First-principles data

Formula & System & Functional & Remark & Result \\
\hline
reaction of adsorbed cyclo[C(CH$_{2}$)CCHCHCH] with adsorbed O to adsorbed cyclo[C(CH)CCHCHCH] and OH on Pt(111) & - & harmonic transition-state theory on rev-vdW-DF2 & this method missed its lab check on barriers & log10 of the forward rate constant in s⁻¹ (200 °C, per site at unit coverages) -2.8; log10 of the forward rate constant in s⁻¹ (300 °C, per site at unit coverages) 0.1; log10 of the forward rate constant in s⁻¹ (400 °C, per site at unit coverages) 2.2; log10 of the backward rate constant in s⁻¹ (300 °C, per site at unit coverages) 2.1 \\
reaction of adsorbed cyclo[CH(O)CH$_{2}$CH$_{2}$CHCHCH] with adsorbed O to adsorbed cyclo[CCHCH(O)CH$_{2}$CH$_{2}$CH] and OH on W(110) & - & harmonic transition-state theory on RPBE//rev-vdW-DF2 & - & log10 of the forward rate constant in s⁻¹ (200 °C, per site at unit coverages) -1.9; log10 of the forward rate constant in s⁻¹ (300 °C, per site at unit coverages) 0.7; log10 of the forward rate constant in s⁻¹ (400 °C, per site at unit coverages) 2.6; log10 of the backward rate constant in s⁻¹ (300 °C, per site at unit coverages) 6.5 \\
PtF$_{4}$* -> PtF$_{3}$* + F* on PtSi(011) with Si termination, in the b < a < c setting & - & harmonic transition-state theory on optB88-vdW//rev-vdW-DF2 & the same calculation in rev-vdW-DF2 missed its lab check on barriers; further bonds break past the saddle & log10 of the forward rate constant in s⁻¹ (200 °C) 12.4; log10 of the forward rate constant in s⁻¹ (300 °C) 12.5; log10 of the forward rate constant in s⁻¹ (400 °C) 12.5; log10 of the backward rate constant in s⁻¹ (300 °C, per site at unit coverages) -1.8 \\
MoF$_{2}$ + H → MoF + HF reaction with all species adsorbed on Mo(110) & - & harmonic transition-state theory on r2SCAN+rVV10//rev-vdW-DF2 & the same calculation in rev-vdW-DF2 missed its lab check on barriers; a lower path, on which other bonds change too, may exist & log10 of the forward rate constant in s⁻¹ (200 °C, per site at unit coverages) -12.5; log10 of the forward rate constant in s⁻¹ (300 °C, per site at unit coverages) -7.8; log10 of the forward rate constant in s⁻¹ (400 °C, per site at unit coverages) -4.5; log10 of the backward rate constant in s⁻¹ (300 °C, per site at unit coverages) 8.9 \\
reaction Ti(N(CH3)2)3(Cp)* → Ti(N(CH3)2)2(Cp)* + N(CH3)2* on Si-terminated C49-TiSi2(021) (axes a < c < b) & - & harmonic transition-state theory on optB88-vdW//rev-vdW-DF2 & the same calculation in rev-vdW-DF2 missed its lab check on barriers & log10 of the forward rate constant in s⁻¹ (200 °C) 2.9; log10 of the forward rate constant in s⁻¹ (300 °C) 4.2; log10 of the forward rate constant in s⁻¹ (400 °C) 5.2; log10 of the backward rate constant in s⁻¹ (300 °C, per site at unit coverages) -5.9; log10 of the reaction probability per collision from the gas (300 °C) -5.5 \\
SiF_ads + H_ads -> HF_ads + Si_ads on t-MoSi$_{2}$(112) (Si-terminated) & - & harmonic transition-state theory on rev-vdW-DF2 & this method missed its lab check on barriers; the surface itself rearranges & log10 of the forward rate constant in s⁻¹ (200 °C, per site at unit coverages) -7.9; log10 of the forward rate constant in s⁻¹ (300 °C, per site at unit coverages) -4.2; log10 of the forward rate constant in s⁻¹ (400 °C, per site at unit coverages) -1.6 \\
removal of the P(CH$_{3}$)$_{3}$ ligand from adsorbed Cu(P(CH$_{3}$)$_{3}$) on Cu(111) to form Cu* + P(CH$_{3}$)$_{3}$* & - & harmonic transition-state theory on optB88-vdW//rev-vdW-DF2 & the same calculation in rev-vdW-DF2 missed its lab check on barriers & log10 of the forward rate constant in s⁻¹ (200 °C) 5.0; log10 of the forward rate constant in s⁻¹ (300 °C) 6.3; log10 of the forward rate constant in s⁻¹ (400 °C) 7.2; log10 of the backward rate constant in s⁻¹ (300 °C, per site at unit coverages) 8.0 \\
the reaction CH3CH2CH3* → CH3CH2CH2* + H* on N-terminated ε-TaN(10-11) & - & harmonic transition-state theory on r2SCAN+rVV10//rev-vdW-DF2 & the same calculation in rev-vdW-DF2 missed its lab check on barriers & log10 of the forward rate constant in s⁻¹ (200 °C) 9.6; log10 of the forward rate constant in s⁻¹ (300 °C) 10.1; log10 of the forward rate constant in s⁻¹ (400 °C) 10.5; log10 of the backward rate constant in s⁻¹ (300 °C, per site at unit coverages) 1.1; log10 of the reaction probability per collision from the gas (300 °C) -0.1 \\
the reaction RuO(EtCp)* → Ru(EtCp)* + O* on Ru(10-11) & - & harmonic transition-state theory on RPBE//rev-vdW-DF2 & - & log10 of the forward rate constant in s⁻¹ (200 °C) 11.4; log10 of the forward rate constant in s⁻¹ (300 °C) 11.6; log10 of the forward rate constant in s⁻¹ (400 °C) 11.8; log10 of the backward rate constant in s⁻¹ (300 °C, per site at unit coverages) 6.7 \\
reaction Ni(iPr-dad)* + O* → Ni(CH3CH(CH3)NCHCHNC(CH3)CH3)* + OH* on Ni(111) & iPr-dad: 1,4-diisopropyl-1,4-diazabutadiene & harmonic transition-state theory on rev-vdW-DF2 & this method missed its lab check on barriers & log10 of the forward rate constant in s⁻¹ (200 °C, per site at unit coverages) 4.7; log10 of the forward rate constant in s⁻¹ (300 °C, per site at unit coverages) 6.1; log10 of the forward rate constant in s⁻¹ (400 °C, per site at unit coverages) 7.2; log10 of the backward rate constant in s⁻¹ (300 °C, per site at unit coverages) 6.5 \\
reaction Si2H6* → 2 SiH3* on Si-terminated CoSi2(111) precovered with 1.8 PF3 per nm² & supercell area of 1.12 nm² & harmonic transition-state theory on RPBE//rev-vdW-DF2 & the reactant is unbound in this method, so this means little & log10 of the forward rate constant in s⁻¹ (200 °C) -1.4; log10 of the forward rate constant in s⁻¹ (300 °C) 0.7; log10 of the forward rate constant in s⁻¹ (400 °C) 2.2 \\
the reaction Co(CH2CHCH2)(CO)3* → Co(CO)3* + CH2CHCH2* on Al/Co-terminated CoAl(110) & - & harmonic transition-state theory on RPBE//rev-vdW-DF2 & the program warned about an electronic state; the reactant is unbound in this method, so this means little & log10 of the forward rate constant in s⁻¹ (200 °C) 6.9; log10 of the forward rate constant in s⁻¹ (300 °C) 8.1; log10 of the forward rate constant in s⁻¹ (400 °C) 9.0 \\
CHCHCHCHCHCHO(ads) → CHCHCHCHCHCO(ads) + H(ads) on the Rh(111) surface & - & harmonic transition-state theory on optB88-vdW//rev-vdW-DF2 & the same calculation in rev-vdW-DF2 missed its lab check on barriers & log10 of the forward rate constant in s⁻¹ (200 °C) 9.9; log10 of the forward rate constant in s⁻¹ (300 °C) 10.5; log10 of the forward rate constant in s⁻¹ (400 °C) 10.9; log10 of the backward rate constant in s⁻¹ (300 °C, per site at unit coverages) 7.2 \\
the reaction Ir(CH2CHCH2)(CO)3* + O* → Ir(CO)3* + CH2CH(CH2)O* on Ir(211) & - & harmonic transition-state theory on RPBE//rev-vdW-DF2 & the barrier may be far too high, as the path may not begin at the reactant's lowest pose; only an estimate, as no saddle converged; further bonds break past the saddle & log10 of the forward rate constant in s⁻¹ (200 °C, per site at unit coverages) -5.6; log10 of the forward rate constant in s⁻¹ (300 °C, per site at unit coverages) -2.2; log10 of the forward rate constant in s⁻¹ (400 °C, per site at unit coverages) 0.2; log10 of the backward rate constant in s⁻¹ (300 °C, per site at unit coverages) -12.6 \\
the reaction CH3NCH* → CH3N* + CH* on Si-terminated HfSi(210) (axes b < c < a) & - & harmonic transition-state theory on rev-vdW-DF2 & this method missed its lab check on barriers & log10 of the forward rate constant in s⁻¹ (200 °C) 3.5; log10 of the forward rate constant in s⁻¹ (300 °C) 5.2; log10 of the forward rate constant in s⁻¹ (400 °C) 6.5; log10 of the backward rate constant in s⁻¹ (300 °C, per site at unit coverages) -3.9 \\
cyclo[C(CH$_{2}$)CHCHCHCH]* → cyclo[C(CH)CHCHCHCH]* + H* on δ-Ni$_{2}$Si(100) with Ni termination, lattice axes ordered b < a < c & - & harmonic transition-state theory on RPBE//rev-vdW-DF2 & - & log10 of the forward rate constant in s⁻¹ (200 °C) 0.1; log10 of the forward rate constant in s⁻¹ (300 °C) 2.3; log10 of the forward rate constant in s⁻¹ (400 °C) 4.0; log10 of the backward rate constant in s⁻¹ (300 °C, per site at unit coverages) 7.4; log10 of the reaction probability per collision from the gas (300 °C) -4.3 \\